First-principles data

Q: What does MS2 give for orthorhombic MgSO₄ (Cmcm, #63)?
A: The calculated band gap is 6.41 eV.

Task: estimate the DFT-r2SCAN result for tetragonal LaCo₂B₂ (I4/mmm, #139) (-3% biaxial strain in the (001) plane, other dimensions held).
Answer: mean distance to the nearest neighbour 2.152 Å, shortest distance from La to its first shell of neighbours 2.985 Å and longest distance from La to its first shell of neighbours 3.473 Å

Q: What does MACE-MPA-0 (machine-learned potential) give for tetragonal Zr₃Cu₂ (I4/mmm, #139) (at 4 GPa) (remark: without LO-TO splitting)?
A: The highest zone-center phonon is 187 cm⁻¹.

Task: estimate the DFT (LDA) result for Ca2Y2AgAuTe6 (Amm2).
Answer: electron effective mass 0.49 electron masses